Calculated properties

- a-GaZnO (Ga:Zn = 2:1), O atom (bonded to 2 Ga and 1 Zn at 1.82 to 2.11 Å), non-defective cell, melt-quench realization 3: r2SCAN with semicore states (remark: such values missed their lab check; a learned potential made the glass) NQCC C_Q for ¹⁷O 5.65 MHz
- zinc-blende SiGe (F-43m), vacancy of Ge next to a vacancy of Si, an ordered alloy, charge +1, spin 1/2, about Cs symmetry, nucleus: Si with 4 Ge at 2.40 Å, 11.8 Å from the atom with the most spin: r2SCAN on HSE06 geometries integrated spin magnetization in the atom's Voronoi volume 0.010 electrons
- hydroxylated α-Al2O3(0001), with 15.3 bridging OH per nm², reaction O-SiH2(NEt2)* + H2O → O-SiH2(OH)* + HNEt2 (co-reactant's ligand exchange; following O-H* + SiH2(NEt2)2 → O-SiH2(NEt2)* + HNEt2; the grafted Si is bonded to one O of the surface), lateral cell size 1.37 nm²: transition-state theory on r2SCAN+rVV10 (remark: this method missed its lab check on barriers; a higher saddle may lie on the way) log10 of the pseudo-first-order rate constant (s⁻¹) for reaction of a free site with the gas at 1 Torr and 100 °C -13.5, log10 of the pseudo-first-order rate constant (s⁻¹) for reaction of a free site with the gas at 1 Torr and 200 °C -10.2, log10 of the pseudo-first-order rate constant (s⁻¹) for reaction of a free site with the gas at 1 Torr and 300 °C -8.1, log10 of the pseudo-first-order rate constant (s⁻¹) for reaction of a free site with the gas at 1 Torr and 400 °C -6.5, log10 of the first-order rate constant in s⁻¹ for barrier crossing from the adsorbed state at 100 °C -11.8, log10 of the first-order rate constant in s⁻¹ for barrier crossing from the adsorbed state at 200 °C -6.8
- Re_Mo+O_Te complex, two substituents on neighbouring sites, in isolated free-standing monolayer 2H-MoTe2: HSE (remark: such sites, shapes and spins missed their lab check) net magnetic moment from spin at q = +1 0.0 Bohr magnetons, Re–O bond length to the nearest neighbor (q = +1) 2.04 angstrom, Bader net charge on rhenium in charge state +1 0.46 e, O–Re bond length to the nearest neighbor (q = +1) 2.04 angstrom, Bader net charge on oxygen in charge state +1 -1.11 e, net magnetic moment from spin at q = 0 1 Bohr magnetons
- orthorhombic Sb2Se3 (Pnma), Ta on Sb's site, on the 4c site with 5 Se neighbours at a mean 2.84 Å: DD-RSH-CAM E_ZPL (hole capture, initial charge +1) 1.00 eV
- clean α-Fe2O3(01-12), reaction Fe(OCH3)2* + CH3OH(g) → Fe(OCH3)3* + H* (on O) at a top Fe atom (originally bonded to 5 O), A = 1.35 nm² per surface cell: r2SCAN+rVV10 (remark: not checked against measurements) ligand uptake energy (negative = exothermic) -1.63 eV
- rhombohedral bismuth telluride (No. 166), Br atom occupying a Te lattice site, 3a site, 6-fold coordinated by Bi, average neighbour distance 3.27 Å, at the chemical potentials giving the lowest formation energy, μ_Br = -1.19 eV and μ_Te = -0.45 eV referenced to the elements: r2SCAN+rVV10 with HSE06 band edges + a hydrogenic model with r2SCAN's band mass (remark: not checked against measurements) defect formation energy at the valence band maximum (q = 0) 0.47 eV
- gaseous Pd(allyl)(OH), name: (allyl)(hydroxo)palladium: binary-encounter-Bethe (BEB) theory on G0W0 levels//ωB97X-D3(BJ) (remark: not checked against measurements) total electron-impact ionization cross section at 10 eV 0.296 Å², total electron-impact ionization cross section at 12 eV 1.27 Å², total electron-impact ionization cross section at 15 eV 3.17 Å², total electron-impact ionization cross section at 20 eV 6.61 Å², total electron-impact ionization cross section at 30 eV 11.5 Å², total electron-impact ionization cross section at 50 eV 15.7 Å²
- CuAu intermetallic (No. 123), cleavage along the (111) plane, L10 phase, interplanar spacing 2.23 Å at the cut, each face terminated by both Cu and Au: r²SCAN (remark: not checked against measurements) Griffith work of fracture after relaxation in a 1×1 in-plane cell (both fracture surfaces together) 2.23 J/m^2, ideal work of separation W_sep to create two unrelaxed surfaces 2.27 J/m^2, maximum traction under rigid separation 16.3 GPa, displacement jump at peak traction 0.45 angstrom, ideal work of separation per severed bond (no relaxation) 0.31 eV
- cubic yttrium oxide, vanadium atom occupying an Y lattice site, 6-fold O-coordinated Y site, mean distance 2.28 Å, total magnetic moment 0 μB for q = +2 and 1 μB for q = +1: DD-r2SCAN (remark: such values missed their lab check) vertical optical emission energy, conduction band to defect, charge +2 before capture 2.96 eV, vertical photoionization energy for electron emission from charge state +1 5.83 eV
- the reaction Ir(C2H4)2(acac)* → Ir(CH3C(O)CC(CH3)O)(C2H4)2* + H* on Ir(111) precovered with 7.4 Si per nm², 1.61 nm² cell, acac: acetylacetonate: r2SCAN+rVV10//rev-vdW-DF2 (remark: the same calculation in rev-vdW-DF2 missed its lab check on clean surfaces' barriers) activation energy from the adsorbed reactant 1.38 eV, saddle-point energy with respect to the gaseous reactant -2.49 eV
- reaction [CH3][N]1[SiH]2[N]([CH3])[C]12[CH3]* → cyclo[C(CH3)N(CH3)SiHN(CH3)]* on Co(0001): optB88-vdW//rev-vdW-DF2 (remark: not checked against measurements) reaction energy at infinite separation of the adsorbed species 0.25 eV
- hydroxylated (101) face of α-cristobalite SiO2 with 4.9 OH nm⁻² present as single silanols, band of the rock of CH3 bonded to Al (mixed with the motion of the slab's own bonds; antisymmetric Al-O stretch of O bonded to two Al and C; the lower in wavenumber of 2 such; 6 modes per cell) at the reacting site after the step O-SiMe3* + [AlMe2(OiPr)]2 → O-Al2Me3(OiPr)2* + SiMe4 (earlier: SiMe3(NMe2) binds at O-H and loses NMe2 as HNMe2), A_cell = 1.6 nm²: r2SCAN+rVV10 (remark: not checked against measurements; the product may have lower forms; less sure, as it couples to atoms that were held) IR intensity per cell with the field normal to the surface 24 km/mol
- β-gallium oxide, complex formed by a C atom occupying an O lattice site and a Mg atom occupying a Ga lattice site, charge 0, spin 1/2, on the O site with 3 Ga at a mean 1.91 Å and the Ga site with 6 O at a mean 2.00 Å, about C1 symmetry, nucleus: Ga with 5 O at 1.97 to 2.08 Å and 1 C at 2.02 Å, 2.02 Å from the atom with the most spin: r2SCAN on HSE06 geometries e²qQ/h for ⁶⁹Ga -30.5 MHz, integrated spin magnetization in the atom's Voronoi volume 0.006 electrons
- SiO2/Si(001), Si dangling bond (backed by three Si, a centre of the Pb family) near the interface, 0.9 Å into the Si from interface 1, total charge 0, reaction: Si-F + H2O → Si-OH + HF: HSE (remark: one path at one site in one model; the reactants have a lower arrangement; not checked against measurements) activation barrier in the forward direction 0.86 eV
- magnesium oxide (MgO), complex formed by an Al atom occupying a Mg lattice site and a F atom occupying an O lattice site, global-minimum configuration found for each charge state: r²SCAN (remark: the pair may not be bound; not checked against measurements) trap level Et − Ev (2+/0) 5.20 eV, pressure coefficient of the (+2/0) charge transition level with respect to the valence band edge 27 meV/GPa, d[EC − ε(+2/0)]/dP 34 meV/GPa
- reaction Ru(cymene)(chd)* → Ru(cymene)* + chd* on Ru(0001) precovered with 5.7 NH per nm², 1.59 nm² cell, chd: 1,3-cyclohexadiene, cymene: p-cymene: optB88-vdW//rev-vdW-DF2 (remark: the same calculation in rev-vdW-DF2 missed its lab check on clean surfaces' barriers; the barrier may be too high, as the path starts above the reactants' lowest state; the clean surface's value is doubtful; it binds differently on the clean surface) ETS(covered) − ETS(clean), both relative to the gas phase 1.88 eV
- BAs (F-43m) with O replacing 1.56% of the As atoms (5.7×10²⁰ cm⁻³), periodic neutral dopants on C2v sites, pristine r2SCAN cell, no SOC: TASK on r2SCAN geometries (remark: not checked against measurements; another form is close in energy, and other methods may prefer it) shift on doping of the fourth-lowest level into which the valence band edge splits (majority spin) 0.778 eV, spectral weight of the fourth-lowest level into which the valence band edge splits (majority spin) 7 %
- rutile tin dioxide, S atom occupying an O lattice site, charge +1, spin 1/2, about C2v symmetry, nucleus: Sn with 6 O at 2.03 to 2.07 Å, 4.84 Å from the atom with the most spin: DD-PBE0 on HSE06 geometries (remark: this charge is never the stable one) integrated spin magnetization in the atom's Voronoi volume 0.000 electrons
- gaseous Se(NH2)(NEt2), name: amido(diethylamido)selenium: ωB97M-V//ωB97X-D3(BJ) (remark: not checked against measurements) ionization energy without geometry relaxation 8.42 eV
- H interstitial near the o-HfO2(100)/a-Al2O3 interface, 3.5 Å from interface 1 in a-Al2O3, bonded to 1 O for q = +1 and to 2 Al for q = -1: HISS (remark: one site in one model; its depth differs with its charge; the same calculation in HSE06 missed its lab check) ε(+1/-1) − E_VBM (orthorhombic HfO2) 4.79 eV
- amorphous Ta2O5 surface at a coverage of 4.7 OH per nm², surface O atom (bonded to 2 Ta, and to Zr of the adsorbate; 1.7 Å below the adsorbate-free surface's top heavy atom) beside the adsorbed product of the step O-Zr(NMe2)3* + H2O → O-Zr(NMe2)2(OH)* + HNMe2 (earlier: Zr(NMe2)4 binds at O-H and loses NMe2 as HNMe2), surface concentration Γ = 0.79 nm⁻²: r2SCAN on r2SCAN+rVV10 geometries (remark: one small patch, and a learned potential made the glass; the surface is metastable, as it has a lower form; one NMe2 had taken a further hydrogen beforehand, which the equation doesn't show; the product may have lower forms) net Bader charge of the oxygen atom in the ground state -1.27 e, Bader charge of O with the core hole (hole charge included) -0.79 e
- InGaZnO4 (amorphous, quench rate = 3 K/ps), O atom (bonded to 1 In and 2 Ga; 3.63 Å from the defect) at an O vacancy with one H 2.4 Å away (charge -1; as H on metal; the missing O was bonded to 2 Ga and 1 Zn; the metals nearest to the vacant site are Zn at 1.4 Å, Ga at 1.4 Å, Ga at 2.0 Å, Zn at 3.4 Å and Zn at 3.7 Å): HSE06 on r2SCAN geometries (remark: such values missed their lab check; a learned potential made the glass; it may ionize in a larger cell; metals trap two of the electrons, and in HSE06 such forms are almost never as stable as charge +1) NQCC C_Q for ¹⁷O 5.44 MHz
- bilayer of GaSe-type In2SeTe (Se-In-In-Te from the bottom) in AbbA AccA stacking, anion positions in capital letters, lowest atomic plane first: r2SCAN+rVV10 (remark: not checked against measurements) relative stacking energy (reference: AbbA BaaB) 90.76 meV per unit cell, interlayer separation measured between the facing planes of atoms 4.050 angstrom, change in electrostatic potential from the bottom vacuum to the top vacuum 580.1 mV
- Al3Lu intermetallic (No. 221), complex formed by O at an interstitial site and a Lu monovacancy: r²SCAN (remark: not checked against measurements) formation energy relative to the most stable O site in the extreme Al-rich limit, where a native defect has zero formation energy 0.00 eV, formation energy relative to the most stable O site in the extreme Lu-rich limit, where a native defect has zero formation energy 2.73 eV, relative formation energy of O (most stable site = 0) at chemical potentials midway between the two limits 1.22 eV
- amorphous In-Zn oxide (In:Zn = 2:1), O atom (bonded to 2 In and 2 Zn at 1.95 to 2.14 Å), defect-free, quenched sample 8: r2SCAN with semicore states (remark: such values missed their lab check; a learned potential made the glass) NQCC C_Q for ¹⁷O 1.34 MHz
- zincblende silicon carbide, Mo atom occupying a Si lattice site, 3C polytype, charge +1, spin 1/2, about D2d symmetry, nucleus: C with 4 Si at 1.88 to 1.89 Å, 3.63 Å from the atom with the most spin, mean of 4 alike: HSE smallest-magnitude principal component of the carbon-13 HFC tensor -0.29 MHz, ¹³C hyperfine tensor eigenvalue with the second-largest absolute value -0.94 MHz, principal ¹³C hyperfine coupling constant of largest magnitude -1.10 MHz, core polarisation term of the ¹³C isotropic HFCC 0.10 MHz
- MoCl4* + Si* → MoCl3* + SiCl* on Mo3Si(110) (Si termination, precovered with 8.9 Si per nm²), lateral cell area: 1.35 nm²: r2SCAN+rVV10//rev-vdW-DF2 (remark: the same calculation in rev-vdW-DF2 missed its lab check on clean surfaces' barriers) transition-state energy relative to the separately adsorbed reactants 0.77 eV, ETS(covered) − ETS(clean), both relative to the gas phase 1.11 eV
- C54 TiSi2(001)/bilayer-graphene coincidence interface with Co at a substitutional Si site, one solute per 0.59 nm², 1:4 surface-cell ratio, relative rotation 0.1°, graphene under -2.8% and -3.4% strain, lattice constants a < b < c: r2SCAN+rVV10 (remark: the same calculation in r2SCAN missed its lab check; an idealized interface, with no sites tried inside the graphene; the fracture surfaces are metastable) Δ(2γ_int) per solute atom in the Rice-Wang model, solute on the TiSi2 fracture surface (negative = embrittling) -0.08 eV, change in ideal work of separation per unit area on solute segregation, solute remaining on the TiSi2 surface -0.02 J/m^2
- ordered Hf0.5Zr0.5O2 (No. 7), Cr atom occupying a Hf lattice site, polar orthorhombic phase, Hf and Zr in alternate (001) planes, charge -2, spin 2, about C1 symmetry, nucleus: O with 1 Cr at 2.05 Å, 1 Hf at 2.07 Å and 1 Zr at 2.07 Å, 2.05 Å from the atom with the most spin: PBEsol on HSE06 geometries ¹⁷O A_iso 2.60 MHz, axial component of the ¹⁷O hyperfine tensor, (A∥ − A_iso)/2 0.65 MHz, electric quadrupole interaction constant eQV_zz/h of O-17 1.58 MHz, integrated spin magnetization in the atom's Voronoi volume 0.032 electrons
- aqueous oxidation of the Si-P bond of Si(OH)3-PH2 (a cluster model of phosphorus-doped silicon) by HO2⁻, stepwise oxidation mechanism, 3 additional explicit waters, etchant concentration 1 mol/L: DLPNO-CCSD(T)/CBS//B3LYP-D4 plus ωB97M-V/SMD solvation (remark: this method missed its lab check) ΔGRC relative to isolated reactants (T = 25 °C) -19.6 kJ/mol, ΔG‡(TS1) vs. separated reactants (Si–O formation, 25 °C) 20.8 kJ/mol, Gibbs free energy of the first intermediate (adduct) relative to the separated reactants at 25 °C 1.2 kJ/mol, ΔG‡(TS2) with respect to the separated reactants for Si–P bond scission at 25 °C 15.4 kJ/mol, Gibbs free energy of the second intermediate (bond cleaved, new group on the central atom) relative to the separated reactants at 25 °C -19.8 kJ/mol, Gibbs energy of the third transition state relative to the separated reactants (P-O forming and O-O breaking, 25 °C) 20.4 kJ/mol
- Si40C44H60 model of a-SiC:H at 42 at% H, reaction Si-CH3 + HBr → Si-Br + CH4 of one molecule with one Si-CH3 bond, one scissile bond of 1.88 Å picked for a low-energy TS, attacked Si centre bearing 4 C, departing C bearing 3 H and 1 Si at 106°, 108° and 120° to the scissile bond: rev-vdW-DF2 on r2SCAN+rVV10 geometries (remark: the same calculation in r2SCAN+rVV10 missed its lab check on reaction energies; the glass is a bond-switching model) energy change on reaction (starting from the free gas and the empty glass, by-product lost to the gas phase, negative if energetically favoured) -1.23 eV